First-principles data

- 3C-silicon carbide [F-43m, no. 216], B-vacancy pair (B_Si–V_Si), 3C polytype, charge -1, spin 1, about Cs symmetry, nucleus: Si with 4 C at 1.85 to 1.90 Å, 3.72 Å from the atom with the most spin, mean of 4 alike: DFT-HSE06 (remark: the ground state is unsure; may be spin-contaminated; the isotropic part lacks core polarization) ²⁹Si principal hyperfine coupling constant (smallest in magnitude) 14.4 MHz, middle principal silicon-29 HFC value by magnitude 14.8 MHz, silicon-29 hyperfine interaction along the principal axis of strongest coupling 15.6 MHz
- zinc-blende Si0.5Ge0.5, Cr interstitial defect (Cr_i), an ordered alloy, charge +1, spin 5/2, about Td symmetry, nucleus: Si with 4 Ge at 2.40 Å, 4.62 Å from the atom with the most spin, mean of 12 alike: DFT-HSE06 (remark: the isotropic part lacks core polarization) ²⁹Si principal hyperfine coupling constant (smallest in magnitude) -2.18 MHz, middle principal silicon-29 HFC value by magnitude -2.33 MHz, silicon-29 hyperfine interaction along the principal axis of strongest coupling -2.85 MHz